| Formula | Symmetry | Theory | Result |
|---|---|---|---|
| MgInAlS<sub>4</sub> | Imma | r²SCAN shifted to the HSE06 gap | refractive index at 589 nm for light polarized along a 2.49; n<sub>b</sub>(589 nm) 2.46; refractive index for 589 nm light polarised parallel to the c-axis 2.49 |
| Cs2CdBr2F2 | I4/mmm | r²SCAN+rVV10 shifted to the HSE06 gap | RI at 589 nm (polarization ⊥ c) 1.71; refractive index for 589 nm light polarised parallel to the c-axis 1.81 |
| LiCoGaF6 | P4_2nm | r²SCAN+U shifted to the HSE06 gap | RI at 589 nm (polarization ⊥ c) 1.48; refractive index for 589 nm light polarised parallel to the c-axis 1.50 |
| Ca<sub>2</sub>MnIrO<sub>6</sub> | P2<sub>1</sub>/m | r²SCAN+U shifted to the HSE06 gap | refractive index n at 43° from [100] (λ = 589 nm) 1.44; refractive index at 589 nm at 45° to the c axis 2.91; n<sub>b</sub>(589 nm) 2.58 |
| NdCrS<sub>3</sub> | Pnma | r²SCAN shifted to the HSE06 gap | refractive index at 589 nm for light polarized along a 3.75; n<sub>b</sub>(589 nm) 3.94; refractive index for 589 nm light polarised parallel to the c-axis 3.49 |
| AlAsBr<sub>6</sub> | C2/m | r²SCAN+rVV10 shifted to the HSE06 gap | n<sub>b</sub>(589 nm) 2.02; refractive index n at 25° from [100] (λ = 589 nm) 2.10; refractive index at 589 nm at 49° to the c axis 2.19 |
| KNiGa2(PO4)3·2H2O | C2/c | r²SCAN+U shifted to the HSE06 gap | refractive index n for 589 nm light polarised almost normal to the a–b plane 1.59; refractive index n at 3° from [100] (λ = 589 nm) 1.60; n<sub>b</sub>(589 nm) 1.62 |
| Sn<sub>3</sub>(PO<sub>4</sub>)F<sub>3</sub> | R3 | r²SCAN shifted to the HSE06 gap | RI at 589 nm (polarization ⊥ c) 1.89; refractive index for 589 nm light polarised parallel to the c-axis 1.88 |
| Ag<sub>2</sub>PdBr<sub>8</sub> | C2/m | r²SCAN+rVV10 shifted to the HSE06 gap | n<sub>b</sub>(589 nm) 2.61; refractive index n at 32° from [100] (λ = 589 nm) 3.01; refractive index at 589 nm at 56° to the c axis 4.91 |
| PbGa2I2Br2 | C2/m | r²SCAN shifted to the HSE06 gap+SOC | refractive index n at 41° from [100] (λ = 589 nm) 2.63; n<sub>b</sub>(589 nm) 2.96; refractive index at 589 nm at 11° to the c axis 2.97 |
| Ag<sub>2</sub>CdSiTeS<sub>3</sub> | Cm | r²SCAN shifted to the HSE06 gap | n<sub>b</sub>(589 nm) 2.64; refractive index at 589 nm at 3° to the c axis 2.78; refractive index at 589 nm nearly normal to the bc plane 2.91 |
| NaZn<sub>2</sub>(SO<sub>3</sub>)<sub>2</sub>(OH)·H<sub>2</sub>O | P-1 | r²SCAN+rVV10 shifted to the HSE06 gap | RI at 589 nm (vibration direction 47° from b) 1.65; refractive index at 589 nm at 42° to the c axis 1.74; refractive index n at 18° from [100] (λ = 589 nm) 1.75 |